Calculated properties

[DFT-PBEsol] KSbO3 (R-3): static dielectric constant κ = 7
[DFT-PBEsol] KLaTe2 (R-3m), -2% uniaxial strain along [1-100]: static dielectric constant κ = 13
[DFT-PBEsol] Al4SbPAs2 (Pm, no. 6) (remark: doubtful): static dielectric constant κ = 12
[DFT-PBEsol] Al2InP2As (Imm2, no. 44), constrained to the GaAl2P2As lattice (remark: doubtful): static dielectric constant κ = 12
[DFT-PBEsol] wurtzite AlSb (P63mc) (remark: doubtful): static dielectric constant κ = 13 [measured: AlSb (zincblende, F-43m): static permittivity 11]
[DFT-PBEsol] beta-gallium nitride: static dielectric constant κ = 11 [measured: static permittivity 9.4 (zincblende, 300 K)]
[DFT-PBE] CsCl-type CsI (Pm-3m), -2.4% biaxial strain in the (110) plane: static dielectric constant κ = 8 [measured: unstrained CsI (Pm-3m): static permittivity 6.54 (290 K)]
[DFT-PBEsol] Zn4SeS3 (P-43m), at 15 GPa: static dielectric constant κ = 8
[DFT-PBE] gamma-silicon nitride (Fd-3m, no. 227): static dielectric constant κ = 13 [measured: Si3N4 (amorphous): static permittivity 7.5 (298 K)]
[DFT-PBEsol] ordered Ga0.25Al0.75N (P-43m, no. 215), +1.6% biaxial strain parallel to (001), zero out-of-plane strain: static dielectric constant κ = 9
[DFT (LDA)] Ca2BaSb2 (P-3m1, no. 164): static dielectric constant κ = 15
[DFT-PBEsol] O2-lithium cobalt oxide, (0001) biaxial strain, ε = -0.75% (remark: doubtful): static dielectric constant κ = 15
[PBE+D3(BJ)] germanium tetrafluoride (I4/mmm, no. 139): static dielectric constant κ = 17
[DFT-PBEsol] ScGaAlN3 (I4mm), -2% biaxial strain in the (001) plane (remark: doubtful): static dielectric constant κ = 47
[r²SCAN+D3(BJ)-ATM] Ca2H3AsO6 (P-62m, no. 189): static dielectric constant κ = 30
[DFT-PBEsol] ZrSiC2 (R3m, no. 160), under uniaxial strain of +2.25% in the [0001] direction (remark: doubtful): static dielectric constant κ = 21